Li2CdSiSeTe3 [Cm] by GGA-PBEsol => B_0 31 GPa
Be5Se2Te3 [I-4m2] by GGA-PBEsol => B_0 67 GPa